{"compound": "CaYAgAl", "space_group": "F-43m", "method": "PBEsol", "remark": "without LO-TO splitting", "highest zone-center phonon [cm⁻¹]": 232}
{"compound": "Sc4Bi4TeSe3", "space_group": "I4mm", "method": "HSE06", "remark": "doubtful: it includes the strain energy of another functional's geometry", "energy of mixing from ScBiTe and ScBiSe in the P4/nmm structure [meV/atom]": 14.29}
{"compound": "Cs2CdAsH", "space_group": "P21/m", "system": "(100)-oriented surface, 21.7 Å film", "method": "PBEsol", "surface energy [J/m²]": 0.10}
{"compound": "Cu2ZnCdGa2S6", "space_group": "P1", "method": "PBEsol", "hole mass (harmonic mean over directions) [m_e]": 0.318, "shear modulus (Hill average) [GPa]": 31.75, "Young's modulus (Hill average) [GPa]": 84.04, "highest zone-centre vibration of the computed cell [cm⁻¹]": 366.5, "energy of mixing from CuCdGaS3 and CuZnGaS3 in the Cm structure [meV/atom]": -1.489, "Poisson's ratio (Hill average)": 0.324}
{"compound": "La8As3Se5", "space_group": "R-3m", "system": "neutral Se vacancy (site 1 of 3), 32-atom cell", "method": "HSE06", "density of states within about 0.4 eV of the Fermi level [states/eV per atom]": 0.397}
{"compound": "Ba3LaFe2O9", "space_group": "P-3m1", "system": "neutral barium vacancy defect (9-fold site), 30-atom cell", "method": "PBEsol", "density of states within about 0.4 eV of the Fermi level [states/eV per atom]": 0.243, "spin polarisation near the Fermi level [%]": -47.98, "net spin moment of the cell [μB]": 12, "largest spin moment on one atom [μB]": 2.204}
{"compound": "Nb3Ga2C", "space_group": "P4132", "system": "(001)-oriented surface, 8.8 Å film", "method": "SOGGA", "work function [eV]": 3.88}
{"compound": "Li4Mg2SiGe", "space_group": "Cmm2", "system": "P substituting for Si, 1 in 4", "method": "PBEsol+D3(BJ)", "remark": "doubtful: the moment doesn't fit the electron count, so bands are partly filled on this k-mesh", "net spin moment of the cell [μB]": 0.628, "largest spin moment on one atom [μB]": 0.017}
{"compound": "LiAgMn2TiSe6", "space_group": "P312", "method": "WC", "remark": "doubtful: it includes the strain energy of another functional's geometry", "energy of mixing from Ag2Mn2TiSe6 and Li2Mn2TiSe6 in the P-31m structure [meV/atom]": -5.229}
{"compound": "SrCu4Sn", "space_group": "F-43m", "system": "iron substituting for copper, 1 in 16", "method": "r2SCAN", "net spin moment of the cell [μB]": 3, "largest spin moment on one atom [μB]": 2.914}
{"compound": "MgCd2Zn5O8", "space_group": "Pm", "system": "neutral zinc vacancy defect (site 3 of 5), 32-atom cell, from the pure elements", "method": "optB88-vdW", "remark": "doubtful: it includes the strain energy of another functional's geometry", "formation energy [eV]": 6.50}
{"compound": "Li3AgLu4Te8", "space_group": "P-3m1", "method": "HSE06", "volume [Å³ per atom]": 27.8}
{"compound": "ordered Ge1.75Si0.25C", "space_group": "P3m1", "method": "r2SCAN", "density of states within about 0.4 eV of the Fermi level [states/eV per atom]": 0.167}
{"compound": "Ti3Al", "space_group": "P63/mmc", "system": "(10-11)-oriented surface, 6.7 Å film", "method": "EAM (force field)", "surface energy [J/m²]": 1.55}
{"compound": "Pd6InSb", "space_group": "P4/mmm", "system": "neutral palladium vacancy defect (site 2 of 2), 32-atom cell", "method": "HISS", "density of states within about 0.4 eV of the Fermi level [states/eV per atom]": 0.229}
{"compound": "CaIn2SnTe4", "space_group": "P2/m", "system": "neutral tellurium interstitial, 32-atom cell, from the pure elements", "method": "PET-MAD-S 1.6 (machine-learned potential)", "formation energy [eV]": 1.48}